Na3MnH6 [R-3, no. 148]; r2SCAN; electron effective mass m* 2.22 m_0
GaB2P3 [Imm2]; HSE06@PBE; calculated band gap 1.2 eV
Rb$_2$HfCl$_4$Br$_2$ [I4/mmm, No. 139]; PBEsol; average volume per atom 30 Å³ per atom
ZrIn$_2$Ga [I4/mmm, No. 139]; r²SCAN+D3(BJ)-ATM; DOS near E$_F$ (about ±0.2 eV) 0.274 states/eV per atom; mean magnitude of the group velocity on the Fermi surface 7.974 10⁵ m/s
K5AuO2Se [P4/mmm]; HSE03+SOC; θ$_D$ from elastic constants 210.4 K
β-GaTe, +1.8% shear strain between [11-20] and [1-100]; rVV10; DOS near E$_F$ (about ±0.2 eV) 0.026 states/eV per atom; elastic strain energy 0.739 meV per atom; shear stress τ 0.422 GPa
HfTi$_4$S$_4$Se$_6$ [P3m1, No. 156], -3.6% uniaxial strain along [1-100]; HISS+SOC; DOS near E$_F$ (about ±0.4 eV) 0.134 states/eV per atom
CaY2Ag2Au [I4mm]; MS-B86bl; DOS near E$_F$ (about ±0.4 eV) 0.644 states/eV per atom